fcc palladium(100)/half-Heusler TmNiSb(100) interface
functional: r²SCAN+rVV10
shortest interatomic distance across the interface: 2.44 Å
interface dipole: 1.48 eV

hexagonal Pm(0001)/β-Ta2N(0001) interface
functional: r²SCAN+rVV10
work of separation (WoS): 3.29 J m-2
shortest interatomic distance across the interface: 2.24 Å
work function difference (film minus the substrate): -1.39 eV

silica covered by niobium
functional: r²SCAN with HSE06 band edges
remark: a learned potential made the glass; doubtful
p-type SBH: 5.26 eV

P-3m1 La2O3(01-11) on I-42d AgAlTe2(101), fit 2
functional: r²SCAN+rVV10
work of separation (WoS): 1.19 J m-2
shortest interatomic distance across the interface: 1.74 Å
interface dipole: -1.89 eV

cubic CoGa(110)/rock-salt magnesium oxide (100) interface, coincidence cell 2
functional: r²SCAN+rVV10
remark: this method failed a lab check: work of separation
work of separation (WoS): 0.602 J m-2

ε-GaSe(0001)/chalcopyrite-type CuPN2(110) interface
functional: r²SCAN+rVV10
work of separation (WoS): 0.416 J m-2
shortest interatomic distance across the interface: 2.54 Å
interface dipole: -0.710 eV

cubic niobium nitride (100)/tetragonal Ca4Sb2O(001) interface
functional: r²SCAN+rVV10
shortest interatomic distance across the interface: 2.44 Å
interface dipole: 0.357 eV

I4/mmm MoSi2(110) on F-43m ZnSe(110)
functional: r²SCAN+rVV10
shortest interatomic distance across the interface: 2.49 Å
interface dipole: -0.622 eV

Fm-3m Au(100) on Imma SiB3(010)
functional: r²SCAN+rVV10
remark: this method failed a lab check: work of separation
work of separation (WoS): 2.97 J m-2

Pm-3m HoTl(110) on F-43m ZnTe(110)
functional: r²SCAN+rVV10
remark: this method failed a lab check: work of separation
work of separation (WoS): 1.04 J m-2

tetragonal V3B2(110) on top of rhombohedral Te4O9(0001)
functional: r²SCAN+rVV10 with HSE06 band edges
remark: this method failed a lab check: a barrier's change between two metals on one substrate
n-type SBH: 0.971 eV
p-type SBH: 2.65 eV

cubic ZrMo2(110)/α-W(110) interface
functional: r²SCAN+rVV10
work of separation (WoS): 5.34 J m-2
shortest interatomic distance across the interface: 2.63 Å
work function difference (film minus the substrate): -1.09 eV